DFT results

With transition-state theory on r2SCAN+rVV10, we obtain for the reaction Si-O + HCl → Si-Cl + H-O of one molecule with one Si-O bond in normal-density amorphous SiO2 generated by bond switching (one bond selected for low E_TS, r = 1.64 Å, CN(attacked Si) = 4 O, CN(leaving O) = 2 Si, θ(Si–O–Si) = 113°) (remark: not checked against measurements; the glass is a bond-switching model; rough, as the saddle's unstable mode wasn't resolved; no tunnelling or back reaction) a log₁₀(k_0/s⁻¹) at 25 °C, with the zero-point term absorbed into the prefactor k_0 of 12.1, a log₁₀ of the elementary-step rate constant in s⁻¹ once the molecule has reached the bond, at 400 °C of 4.3, a log10 of the rate in s⁻¹, normalized per bond, at the equilibrium gas loading for 1 bar and 400 °C of -0.4, a log₁₀(k_0/s⁻¹) at 400 °C, with the zero-point term absorbed into the prefactor k_0 of 12.0, a log₁₀ of the elementary-step rate constant in s⁻¹ once the molecule has reached the bond, at 900 °C of 7.5 and a log10 of the rate in s⁻¹, normalized per bond, at the equilibrium gas loading for 1 bar and 900 °C of 2.1.
Calculations on the reaction Mg-O + H2 → Mg-H + H-O of one molecule with one Mg-O bond in amorphous MgSiO3 (at one 1.99 Å bond picked as typical, with the attacked Mg bonded to 5 O, and the leaving O to 1 Si and 2 Mg at angles of 121° and 145° to the bond) with transition-state theory on r2SCAN+rVV10 (remark: not checked against measurements; a learned potential made the glass; other bonds change too; the attacked bond doesn't fully break; a higher saddle may lie on the way; no tunnelling or back reaction) yield a log₁₀(k_0/s⁻¹) at 25 °C, with the zero-point term absorbed into the prefactor k_0 of 12.4, a log₁₀(k_0/s⁻¹) at 400 °C, with the zero-point term absorbed into the prefactor k_0 of 12.5 and a log₁₀(k_0/s⁻¹) at 900 °C, with the zero-point term absorbed into the prefactor k_0 of 12.4.
With transition-state theory on r2SCAN+rVV10, we obtain for the reaction B-O + CH3OH → B-OCH3 + H-O of one molecule with one B-O bond in borophosphosilicate glass with three B and two P to 14 Si (modelled as Si28B6P4O75) (at one 1.35 Å bond picked for a low product, with the attacked B bonded to 3 O, and the leaving O to 1 B and 1 Si at an angle of 155° to the bond) (remark: not checked against measurements; the glass is a bond-switching model; a higher saddle may lie on the way; no tunnelling or back reaction) a log₁₀(k_0/s⁻¹) at 25 °C, with the zero-point term absorbed into the prefactor k_0 of 14.9, a log₁₀ of the elementary-step rate constant in s⁻¹ once the molecule has reached the bond, at 400 °C of 2.5, a log10 of the rate in s⁻¹, normalized per bond, at the equilibrium gas loading for 1 bar and 400 °C of -2.6, a log₁₀(k_0/s⁻¹) at 400 °C, with the zero-point term absorbed into the prefactor k_0 of 13.9, a log₁₀ of the elementary-step rate constant in s⁻¹ once the molecule has reached the bond, at 900 °C of 7.1 and a log10 of the rate in s⁻¹, normalized per bond, at the equilibrium gas loading for 1 bar and 900 °C of 0.0.
With transition-state theory on r2SCAN+rVV10, we obtain for the reaction P=O + HCl → P(Cl)-OH of one molecule with one P=O bond in PSG with a 1:8 P:Si atomic ratio (modeled as Si32P4O74) (attack on P at one representative 1.45 Å double bond whose O is attached to 1 P, with P–O distances of 1.45, 1.55, 1.55 and 1.59 Å around the attacked atom) (remark: not checked against measurements; the glass is a bond-switching model; rough, as the saddle's unstable mode wasn't resolved; no tunnelling or back reaction) a log₁₀(k_0/s⁻¹) at 900 °C, with the zero-point term absorbed into the prefactor k_0 of 12.3.
With transition-state theory on r2SCAN+rVV10, we obtain for the reaction Si-Si + NH3 → Si-NH2 + H-Si of one molecule with one Si-Si bond in Si-rich hydrogenated amorphous silicon nitride (a-SiN:H, 13 at.% H, Si52N56H16 supercell) (one 2.37-Å bond chosen because its product lies low, the Si under attack bonded to 3 N and 1 Si, the departing Si to 3 N and 1 Si at 98°, 98° and 117° to that bond) (remark: not checked against measurements; the glass is a bond-switching model; other bonds change too; includes the molecule's move from another atom, where it may react more easily; no tunnelling or back reaction) a log₁₀(k_0/s⁻¹) at 25 °C, with the zero-point term absorbed into the prefactor k_0 of 15.5, a log₁₀ of the elementary-step rate constant in s⁻¹ once the molecule has reached the bond, at 400 °C of 0.4, a log₁₀(k_0/s⁻¹) at 400 °C, with the zero-point term absorbed into the prefactor k_0 of 14.2, a log₁₀ of the elementary-step rate constant in s⁻¹ once the molecule has reached the bond, at 900 °C of 5.9 and a log₁₀(k_0/s⁻¹) at 900 °C, with the zero-point term absorbed into the prefactor k_0 of 13.8.
Calculations on the reaction La-O + H2 → La-H + H-O of one molecule with one La-O bond in a-La2O3 (local geometry of one site picked for low-energy transition and final states: 2.39 Å bond from the attacked La (6 O ligands) to the leaving O (bound to 3 La, angles to the bond 105° and 106°)) with transition-state theory on r2SCAN+rVV10 (remark: not checked against measurements; a learned potential made the glass; the attacked bond doesn't fully break; no tunnelling or back reaction) yield a log₁₀(k_0/s⁻¹) at 25 °C, with the zero-point term absorbed into the prefactor k_0 of 13.5, a log₁₀(k_0/s⁻¹) at 400 °C, with the zero-point term absorbed into the prefactor k_0 of 13.0 and a log₁₀(k_0/s⁻¹) at 900 °C, with the zero-point term absorbed into the prefactor k_0 of 12.7.
With transition-state theory on r2SCAN+rVV10, we obtain for the reaction Ge-Se + NH3 → Ge-NH2 + H-Se of one molecule with one Ge-Se bond in a-GeSe2 (one bond selected for low E_TS, r = 2.37 Å, CN(attacked Ge) = 4 Se, CN(leaving Se) = 2 Ge, θ(Ge–Se–Ge) = 101°) (remark: not checked against measurements; a learned potential made the glass; a higher saddle may lie on the way; no tunnelling or back reaction) a log₁₀(k_0/s⁻¹) at 25 °C, with the zero-point term absorbed into the prefactor k_0 of 15.5, a log₁₀ of the elementary-step rate constant in s⁻¹ once the molecule has reached the bond, at 400 °C of 8.7, a log10 of the rate in s⁻¹, normalized per bond, at the equilibrium gas loading for 1 bar and 400 °C of 3.3, a log₁₀(k_0/s⁻¹) at 400 °C, with the zero-point term absorbed into the prefactor k_0 of 14.3, a log₁₀ of the elementary-step rate constant in s⁻¹ once the molecule has reached the bond, at 900 °C of 10.8 and a log10 of the rate in s⁻¹, normalized per bond, at the equilibrium gas loading for 1 bar and 900 °C of 4.5.
With transition-state theory on r2SCAN+rVV10, we obtain for the reaction Si-Si + HBr → Si-Br + H-Si of one molecule with one Si-Si bond in amorphous SiOₓ with x = 1.75 (modelled as Si40O70) (at one 2.35 Å bond picked as typical, with the attacked Si bonded to 3 O and 1 Si, and the leaving Si to 3 O and 1 Si at angles of 106°, 109° and 117° to the bond) (remark: not checked against measurements; the glass is a bond-switching model; other bonds change too; no tunnelling or back reaction) a log₁₀(k_0/s⁻¹) at 25 °C, with the zero-point term absorbed into the prefactor k_0 of 12.2, a log₁₀ of the elementary-step rate constant in s⁻¹ once the molecule has reached the bond, at 400 °C of -2.1, a log10 of the rate in s⁻¹, normalized per bond, at the equilibrium gas loading for 1 bar and 400 °C of -8.4, a log₁₀(k_0/s⁻¹) at 400 °C, with the zero-point term absorbed into the prefactor k_0 of 12.1, a log₁₀ of the elementary-step rate constant in s⁻¹ once the molecule has reached the bond, at 900 °C of 3.9 and a log10 of the rate in s⁻¹, normalized per bond, at the equilibrium gas loading for 1 bar and 900 °C of -2.5.